First-principles data

Task: estimate the MACE-MPA-0 (machine-learned potential) result for Hᵢ× in C49 hafnium digermanide (30-site supercell, μ_Ge at the Ge-rich limit).
Answer: E_form 0.67 eV